First-principles data

At the PBEsol+DMFT level, a zinc atom occupying a copper lattice site (Zn_{Cu}) in CoCuIn2 intermetallic (P4/mmm, tetragonal) (1 in 8) shows a max. long-lived d moment (PM state) of 0.502 Bohr magnetons and a max. d-shell μ_inst of 1.418 Bohr magnetons.
According to DFT-PBEsol, Pd3Al intermetallic (I4/mcm, tetragonal) has a formation enthalpy of -0.65 eV per atom.
At the DFT-HSE06 level, the (100) surface of Ni2PtF8 (C2/m) (9.2 Å film) (remark: not the ground state) shows a total magnetic moment per atom of 0.36 μB/atom.
According to DFT-r2SCAN, a neutral Nb vacancy (site 2 of 7) in TaNb7As2P6 (Cm) (32-atom cell, from the pure elements) has a formation energy of 4.44 eV.
At the DFT-r2SCAN level, a (110) surface slab of ScPt intermetallic (about 14 Å thick) shows a work function Φ of 3.62 eV.
At the rev-vdW-DF2 level, a neutral arsenic monovacancy (V_{As}) (site 2 of 2) in Y4As3Te (P63/mmc, hexagonal) (48-atom cell, from the pure elements) (remark: doubtful: it includes the strain energy of another functional's geometry) shows a formation energy of 4.11 eV.
According to DFT-HSE06, a gold atom occupying a gallium lattice site (Au_{Ga}) in spinel ZnGa2O4 (Fd-3m, cubic) (25% Au) has a calculated widest gap in the density of states around EF of 1.137 eV and a calculated energy gap between occupied and unoccupied states of 0.000 eV.
At the DFT-HSE06 level, a germanium atom occupying a silicon lattice site (Ge_{Si}) (9-fold site) in niobium silicide (Nb5Si3) (Fmmm, orthorhombic) (1 in 12) shows a substitutional energy of 0.64 eV.
At the DFT-r2SCAN level, ZnTa2SO5 (P1, triclinic) (middle pair) (remark: doubtful: the reference from which the result counts may be unsound) shows a defect pairing energy (negative when pairing is favourable) of 0.162 eV.
According to DFT-r2SCAN, a neutral Ge vacancy (site 1 of 2) in Ba2CuGe3 (Fmmm) (24-atom cell) has an average outward breathing displacement of the defect's nearest neighbours of 0.157 Å and a greatest distance moved by any host atom of 0.441 Å.
At the DFT-PBEsol level, the Rb2ZrCl4Br2(010) surface (C2/m, monoclinic) (7.2 Å film) shows an ionization energy of 6.98 eV.
At the optPBE-vdW level, an arsenic atom occupying a silicon lattice site (As_{Si}) in lanthanum palladium silicide (LaPdSi) (P63/mmc, hexagonal) (1 in 8) shows a DOS within ~0.4 eV of EF of 0.757 states/eV per atom.